According to PBE, CoCr2O7 (space group C2) has a ΔHf of -1.55 eV per atom.
At the r2SCAN+rVV10 level, CsBa2Cl5 (space group I4/mcm) shows a ΔHf of -2.82 eV per atom.
According to r²SCAN, Ba2ZnSi3 (space group Fmmm) has a ΔHf of -0.50 eV per atom.
According to r²SCAN, SrAgO2 (space group C2/m) has a ΔHf of -1.55 eV per atom.
At the r²SCAN level, MgIr3Sn6 (space group I4/mmm) shows a ΔHf of -0.35 eV per atom.
According to r²SCAN, Ni2FeSe2 (space group Ibam) has a ΔHf of -0.14 eV per atom.
At the r2SCAN+rVV10 level, europium(II) chloride (EuCl2) (space group P-62m) shows a ΔHf of -2.83 eV per atom. Experimentally, EuCl2 (orthorhombic, Pnma) has a formation enthalpy of -812 kJ/mol.
According to r²SCAN, RbK2As7 (space group Cc) has a ΔHf of -0.46 eV per atom.
According to HSE06, Na2Cu8Se5 (space group C2) has a ΔHf of -0.43 eV per atom.
At the r²SCAN level, Ag2Fe4Se2S5 (space group C2) shows a ΔHf of -0.41 eV per atom.
At the r²SCAN level, ilmenite-type TiSnO3 shows a ΔHf of -2.55 eV per atom.
According to r2SCANh, copper(III) fluoride (CuF3) (space group R-3c) has a ΔHf of -1.70 eV per atom.
According to r2SCAN+rVV10, KMn4AsTe3 (space group Amm2) has a ΔHf of -0.65 eV per atom.
At the PBE level, YCo2Ge2 (space group I4/mmm) shows a ΔHf of -0.61 eV per atom.
According to r2SCAN+rVV10, brucite Mg(OH)2 (space group P-3m1) has a ΔHf of -1.91 eV per atom. In experiments on it, the formation enthalpy is -924.54 kJ/mol (298.15 K).
According to r²SCAN, Ag3SCl (space group R32) has a ΔHf of -0.30 eV per atom.